Simulation summary

| Crystal | System | Method | Remark | Result |
|---|---|---|---|---|
| amorphous-phase InGaZnO4 | O atom (of a hydroxyl; neighbours In at 2.12 Å (which has 6 O), In at 2.13 Å (6 O); H at 0.963 Å; 0.96 Å from the defect) at interstitial H (charge +1; as a hydroxyl; nearest metals In at 2.6 Å, In at 2.7 Å, Ga at 3.0 Å, Ga at 3.0 Å and Zn at 3.4 Å), 1 eV broadening, energy scale calibrated to ZnO's measured peak | r2SCAN with half a core hole | such values missed their lab check; a learned potential made the glass | onset of the O K-edge absorption (where the cross-section reaches 0.25 Mb) 533.33 eV; centroid of the O K-edge absorption (over 528 to 548 eV) 540.39 eV; peak energy of the O K-edge absorption (1st of 3 peaks) 535.9 eV; peak energy of the O K-edge absorption (2nd of 3 peaks) 540.2 eV; peak energy of the O K-edge absorption (3rd of 3 peaks) 545.5 eV |
| amorphous 1:3:2 indium-gallium-zinc oxide | O atom (neighbours Ga at 1.85 Å (which has 4 O), Zn at 1.90 Å (4 O), Ga at 2.09 Å (5 O); 3.48 Å from the defect) at an O vacancy (charge +2; the missing O was bonded to 3 Ga; nearest metals Ga at 1.7 Å, Ga at 1.9 Å, Zn at 3.1 Å, Zn at 3.3 Å and Ga at 3.4 Å), 1 eV broadening, energy scale calibrated to ZnO's measured peak | LAK with a full core hole on r2SCAN geometries | such values missed their lab check; a learned potential made the glass; includes a lasting rearrangement of the glass | onset of the O K-edge absorption (where the cross-section reaches 0.25 Mb) 531.92 eV; centroid of the O K-edge absorption (over 528 to 548 eV) 538.62 eV; peak energy of the O K-edge absorption (1st of 4 peaks) 533.8 eV; peak energy of the O K-edge absorption (2nd of 4 peaks) 535.9 eV; peak energy of the O K-edge absorption (3rd of 4 peaks) 537.3 eV; peak energy of the O K-edge absorption (4th of 4 peaks) 542.8 eV |
| amorphous oxide of In and Ga in the atomic ratio 1:1 | O atom (neighbours In at 2.09 Å (which has 6 O), In at 2.10 Å (6 O), In at 2.13 Å (5 O)), defect-free, quenched sample 3, 1 eV broadening, energy scale calibrated to ZnO's measured peak | r2SCAN with half a core hole | such values missed their lab check; a learned potential made the glass | onset of the O K-edge absorption (where the cross-section reaches 0.25 Mb) 531.28 eV; centroid of the O K-edge absorption (over 528 to 548 eV) 538.42 eV; peak energy of the O K-edge absorption (1st of 2 peaks) 533.1 eV; peak energy of the O K-edge absorption (2nd of 2 peaks) 536.3 eV |
| amorphous 3:1:2 indium-gallium-zinc oxide | O atom (neighbours Zn at 1.89 Å (which has 4 O), In at 2.06 Å (6 O), In at 2.11 Å (5 O)), defect-free, quenched sample 1, 1 eV broadening, energy scale calibrated to ZnO's measured peak | r2SCAN with a full core hole | such values missed their lab check; a learned potential made the glass | onset of the O K-edge absorption (where the cross-section reaches 0.25 Mb) 531.32 eV; centroid of the O K-edge absorption (over 528 to 548 eV) 538.52 eV; peak energy of the O K-edge absorption (1st of 2 peaks) 533.9 eV; peak energy of the O K-edge absorption (2nd of 2 peaks) 537.4 eV |
| amorphous oxide of In and Zn in the atomic ratio 1:3 | O atom (of a hydroxyl; neighbours Zn at 1.98 Å (which has 4 O), Zn at 2.05 Å (4 O), Zn at 2.21 Å (4 O); H at 0.969 Å; 0.97 Å from the defect) at interstitial H (charge +1; as a hydroxyl; nearest metals Zn at 2.4 Å, Zn at 2.4 Å, Zn at 2.5 Å, Zn at 2.9 Å and Zn at 2.9 Å), 1 eV broadening, energy scale calibrated to ZnO's measured peak | r2SCAN with a full core hole | such values missed their lab check; a learned potential made the glass | onset of the O K-edge absorption (where the cross-section reaches 0.25 Mb) 533.44 eV; centroid of the O K-edge absorption (over 528 to 548 eV) 539.18 eV; peak energy of the O K-edge absorption (1st of 2 peaks) 536.0 eV; peak energy of the O K-edge absorption (2nd of 2 peaks) 539.7 eV |
| amorphous-phase Ga2O3 | O atom (neighbours Ga at 1.82 Å (which has 5 O), Ga at 1.84 Å (4 O), Ga at 1.89 Å (4 O); 3.07 Å from the defect) at an O vacancy (charge +2; the missing O was bonded to 3 Ga; nearest metals Ga at 2.2 Å, Ga at 2.4 Å, Ga at 2.7 Å, Ga at 3.4 Å and Ga at 3.5 Å), 1 eV broadening, energy scale calibrated to ZnO's measured peak | r2SCAN with a full core hole | such values missed their lab check; a learned potential made the glass | onset of the O K-edge absorption (where the cross-section reaches 0.25 Mb) 533.29 eV; centroid of the O K-edge absorption (over 528 to 548 eV) 538.93 eV; peak energy of the O K-edge absorption (1st of 2 peaks) 535.2 eV; peak energy of the O K-edge absorption (2nd of 2 peaks) 537.1 eV |
| amorphous oxide of In and Zn in the atomic ratio 1:1 | O atom (of a hydroxyl; neighbours In at 2.15 Å (which has 6 O), In at 2.18 Å (6 O), In at 2.54 Å (6 O); H at 0.993 Å; 0.99 Å from the defect) at interstitial H (charge +1; as a hydroxyl; nearest metals In at 2.6 Å, Zn at 2.6 Å, In at 2.7 Å, In at 2.9 Å and In at 3.0 Å), 1 eV broadening, energy scale calibrated to ZnO's measured peak | LAK with a full core hole on r2SCAN geometries | such values missed their lab check; a learned potential made the glass; includes a lasting rearrangement of the glass | onset of the O K-edge absorption (where the cross-section reaches 0.25 Mb) 533.26 eV; centroid of the O K-edge absorption (over 528 to 548 eV) 539.71 eV; peak energy of the O K-edge absorption (1st of 3 peaks) 534.7 eV; peak energy of the O K-edge absorption (2nd of 3 peaks) 537.3 eV; peak energy of the O K-edge absorption (3rd of 3 peaks) 539.9 eV |
| amorphous In-Ga-Zn oxide (In:Ga:Zn = 5:1:3) | O atom (of a hydroxyl; neighbours In at 2.16 Å (which has 6 O), In at 2.17 Å (6 O), In at 2.38 Å (5 O); H at 1.003 Å; 1.0 Å from the defect) at interstitial H (charge +1; as a hydroxyl; nearest metals Zn at 2.4 Å, In at 2.7 Å, In at 2.9 Å, In at 2.9 Å and In at 2.9 Å), 1 eV broadening, energy scale calibrated to ZnO's measured peak | r2SCAN with half a core hole | such values missed their lab check; a learned potential made the glass; includes a lasting rearrangement of the glass | onset of the O K-edge absorption (where the cross-section reaches 0.25 Mb) 532.90 eV; centroid of the O K-edge absorption (over 528 to 548 eV) 540.21 eV; peak energy of the O K-edge absorption (1st of 3 peaks) 534.5 eV; peak energy of the O K-edge absorption (2nd of 3 peaks) 540.8 eV; peak energy of the O K-edge absorption (3rd of 3 peaks) 546.6 eV |
| amorphous oxide of In and Ga in the atomic ratio 3:1 | O atom (neighbours In at 2.13 Å (which has 5 O), In at 2.16 Å (6 O), In at 2.22 Å (5 O), In at 2.31 Å (6 O)), defect-free, quenched sample 3, 1 eV broadening, energy scale calibrated to ZnO's measured peak | r2SCAN with half a core hole | such values missed their lab check; a learned potential made the glass | onset of the O K-edge absorption (where the cross-section reaches 0.25 Mb) 531.52 eV; centroid of the O K-edge absorption (over 528 to 548 eV) 538.21 eV; peak energy of the O K-edge absorption (1st of 4 peaks) 533.5 eV; peak energy of the O K-edge absorption (2nd of 4 peaks) 535.8 eV; peak energy of the O K-edge absorption (3rd of 4 peaks) 539.5 eV; peak energy of the O K-edge absorption (4th of 4 peaks) 546.1 eV |
| amorphous 1:1:2 indium-gallium-zinc oxide | O atom (neighbours Zn at 1.91 Å (which has 4 O), In at 2.05 Å (5 O), In at 2.26 Å (6 O)), defect-free, quenched sample 1, 1 eV broadening, energy scale calibrated to ZnO's measured peak | r2SCAN with a full core hole | such values missed their lab check; a learned potential made the glass | onset of the O K-edge absorption (where the cross-section reaches 0.25 Mb) 531.05 eV; centroid of the O K-edge absorption (over 528 to 548 eV) 538.26 eV; peak energy of the O K-edge absorption (1st of 4 peaks) 533.2 eV; peak energy of the O K-edge absorption (2nd of 4 peaks) 536.2 eV; peak energy of the O K-edge absorption (3rd of 4 peaks) 538.7 eV; peak energy of the O K-edge absorption (4th of 4 peaks) 546.8 eV |
| amorphous 1:3:6 indium-gallium-zinc oxide | O atom (neighbours Ga at 1.78 Å (which has 4 O), Ga at 1.80 Å (4 O), Zn at 2.16 Å (5 O)), defect-free, quenched sample 2, 1 eV broadening, energy scale calibrated to ZnO's measured peak | r2SCAN with a full core hole | such values missed their lab check; a learned potential made the glass | onset of the O K-edge absorption (where the cross-section reaches 0.25 Mb) 532.51 eV; centroid of the O K-edge absorption (over 528 to 548 eV) 539.16 eV; peak energy of the O K-edge absorption (1st of 4 peaks) 534.3 eV; peak energy of the O K-edge absorption (2nd of 4 peaks) 537.0 eV; peak energy of the O K-edge absorption (3rd of 4 peaks) 539.7 eV; peak energy of the O K-edge absorption (4th of 4 peaks) 546.3 eV |
| amorphous 3:1:1 indium-gallium-zinc oxide | O atom (neighbours Ga at 1.91 Å (which has 5 O), Zn at 1.98 Å (4 O), Zn at 2.06 Å (5 O), In at 2.08 Å (6 O); 3.38 Å from the defect) at an O vacancy (charge 0; the missing O was bonded to 2 In and 1 Zn; nearest metals In at 1.7 Å, Zn at 1.8 Å, In at 1.9 Å, In at 3.3 Å and Zn at 3.3 Å), 1 eV broadening, energy scale calibrated to ZnO's measured peak | r2SCAN with half a core hole | such values missed their lab check; a learned potential made the glass; it may ionize in a larger cell; includes a lasting rearrangement of the glass | onset of the O K-edge absorption (where the cross-section reaches 0.25 Mb) 532.36 eV; centroid of the O K-edge absorption (over 528 to 548 eV) 538.99 eV; peak energy of the O K-edge absorption (1st of 2 peaks) 535.7 eV; peak energy of the O K-edge absorption (2nd of 2 peaks) 537.2 eV |
| amorphous 2:1:1 indium-gallium-zinc oxide | O atom (neighbours In at 2.08 Å (which has 6 O), In at 2.15 Å (4 O), In at 2.15 Å (5 O), In at 2.57 Å (5 O); 3.49 Å from the defect) at an O vacancy (charge 0; the missing O was bonded to 4 In; nearest metals In at 1.9 Å, In at 2.2 Å, In at 2.6 Å, In at 2.7 Å and Zn at 3.2 Å), 1 eV broadening, energy scale calibrated to ZnO's measured peak | r2SCAN with half a core hole | such values missed their lab check; a learned potential made the glass | onset of the O K-edge absorption (where the cross-section reaches 0.25 Mb) 531.14 eV; centroid of the O K-edge absorption (over 528 to 548 eV) 538.43 eV; peak energy of the O K-edge absorption (1st of 2 peaks) 533.5 eV; peak energy of the O K-edge absorption (2nd of 2 peaks) 539.3 eV |
| amorphous 4:2:3 indium-gallium-zinc oxide | O atom (of a hydroxyl; neighbours Ga at 1.93 Å (which has 4 O), In at 2.28 Å (6 O); H at 1.010 Å; 1.01 Å from the defect) at interstitial H (charge +1; as a hydroxyl; nearest metals Ga at 2.4 Å, In at 2.7 Å, Ga at 2.8 Å, In at 2.8 Å and In at 2.8 Å), 1 eV broadening, energy scale calibrated to ZnO's measured peak | LAK with a full core hole on r2SCAN geometries | such values missed their lab check; a learned potential made the glass | onset of the O K-edge absorption (where the cross-section reaches 0.25 Mb) 533.32 eV; centroid of the O K-edge absorption (over 528 to 548 eV) 539.29 eV; peak energy of the O K-edge absorption (1st of 2 peaks) 534.8 eV; peak energy of the O K-edge absorption (2nd of 2 peaks) 539.1 eV |
| amorphous 1:1:4 indium-gallium-zinc oxide | O atom (neighbours Ga at 1.82 Å (which has 4 O), Zn at 1.98 Å (4 O), Zn at 2.04 Å (4 O), Zn at 2.13 Å (5 O)), defect-free, quenched sample 3, 1 eV broadening, energy scale calibrated to ZnO's measured peak | r2SCAN with a full core hole | such values missed their lab check; a learned potential made the glass | onset of the O K-edge absorption (where the cross-section reaches 0.25 Mb) 532.36 eV; centroid of the O K-edge absorption (over 528 to 548 eV) 538.78 eV; peak energy of the O K-edge absorption (1st of 3 peaks) 535.8 eV; peak energy of the O K-edge absorption (2nd of 3 peaks) 538.7 eV; peak energy of the O K-edge absorption (3rd of 3 peaks) 542.5 eV |
| amorphous 1:2:1 indium-gallium-zinc oxide | O atom (neighbours In at 2.05 Å (which has 6 O), In at 2.10 Å (5 O), In at 2.19 Å (6 O), In at 2.28 Å (5 O)), defect-free, quenched sample 3, 1 eV broadening, energy scale calibrated to ZnO's measured peak | r2SCAN with half a core hole | such values missed their lab check; a learned potential made the glass | onset of the O K-edge absorption (where the cross-section reaches 0.25 Mb) 531.74 eV; centroid of the O K-edge absorption (over 528 to 548 eV) 538.57 eV; peak energy of the O K-edge absorption (1st of 3 peaks) 533.6 eV; peak energy of the O K-edge absorption (2nd of 3 peaks) 537.4 eV; peak energy of the O K-edge absorption (3rd of 3 peaks) 541.6 eV |
| amorphous 10:1:1 indium-gallium-zinc oxide | O atom (neighbours In at 2.08 Å (which has 4 O), Zn at 2.09 Å (5 O), In at 2.11 Å (5 O), In at 2.52 Å (6 O)), defect-free, quenched sample 3, 1 eV broadening, energy scale calibrated to ZnO's measured peak | r2SCAN with half a core hole | such values missed their lab check; a learned potential made the glass | onset of the O K-edge absorption (where the cross-section reaches 0.25 Mb) 531.09 eV; centroid of the O K-edge absorption (over 528 to 548 eV) 538.28 eV; peak energy of the O K-edge absorption (1st of 4 peaks) 533.1 eV; peak energy of the O K-edge absorption (2nd of 4 peaks) 536.3 eV; peak energy of the O K-edge absorption (3rd of 4 peaks) 543.2 eV; peak energy of the O K-edge absorption (4th of 4 peaks) 547.3 eV |
| amorphous 4:1:1 indium-gallium-zinc oxide | O atom (of a hydroxyl; neighbours In at 2.12 Å (which has 6 O), In at 2.12 Å (5 O), In at 2.38 Å (6 O); H at 0.978 Å; 0.98 Å from the defect) at interstitial H (charge +1; as a hydroxyl; nearest metals In at 2.3 Å, In at 2.6 Å, Zn at 2.6 Å, In at 2.6 Å and In at 2.8 Å), 1 eV broadening, energy scale calibrated to ZnO's measured peak | r2SCAN with a full core hole | such values missed their lab check; a learned potential made the glass | onset of the O K-edge absorption (where the cross-section reaches 0.25 Mb) 533.30 eV; centroid of the O K-edge absorption (over 528 to 548 eV) 539.43 eV; peak energy of the O K-edge absorption (1st of 2 peaks) 535.4 eV; peak energy of the O K-edge absorption (2nd of 2 peaks) 539.8 eV |
| amorphous-phase In2O3 | O atom (neighbours In at 2.08 Å (which has 5 O), In at 2.15 Å (5 O), In at 2.22 Å (5 O)), defect-free, quenched sample 3, 1 eV broadening, energy scale calibrated to ZnO's measured peak | r2SCAN with a full core hole | such values missed their lab check; a learned potential made the glass | onset of the O K-edge absorption (where the cross-section reaches 0.25 Mb) 531.05 eV; centroid of the O K-edge absorption (over 528 to 548 eV) 538.06 eV; peak energy of the O K-edge absorption (1st of 4 peaks) 532.9 eV; peak energy of the O K-edge absorption (2nd of 4 peaks) 536.8 eV; peak energy of the O K-edge absorption (3rd of 4 peaks) 542.8 eV; peak energy of the O K-edge absorption (4th of 4 peaks) 545.4 eV |
| amorphous 2:1:2 indium-gallium-zinc oxide | O atom (neighbours Ga at 1.84 Å (which has 5 O), Ga at 1.85 Å (4 O), Zn at 2.12 Å (5 O), Zn at 2.29 Å (5 O)), defect-free, quenched sample 4, 1 eV broadening, energy scale calibrated to ZnO's measured peak | LAK with a full core hole on r2SCAN geometries | such values missed their lab check; a learned potential made the glass | onset of the O K-edge absorption (where the cross-section reaches 0.25 Mb) 532.91 eV; centroid of the O K-edge absorption (over 528 to 548 eV) 538.68 eV; peak energy of the O K-edge absorption (1st of 2 peaks) 535.4 eV; peak energy of the O K-edge absorption (2nd of 2 peaks) 537.9 eV |
| amorphous 5:1:6 indium-gallium-zinc oxide | O atom (neighbours Zn at 1.96 Å (which has 4 O), Zn at 2.06 Å (5 O), Zn at 2.10 Å (5 O), In at 2.15 Å (6 O)), defect-free, quenched sample 1, 1 eV broadening, energy scale calibrated to ZnO's measured peak | r2SCAN with a full core hole | such values missed their lab check; a learned potential made the glass | onset of the O K-edge absorption (where the cross-section reaches 0.25 Mb) 531.57 eV; centroid of the O K-edge absorption (over 528 to 548 eV) 538.50 eV; peak energy of the O K-edge absorption (1st of 2 peaks) 533.5 eV; peak energy of the O K-edge absorption (2nd of 2 peaks) 537.0 eV |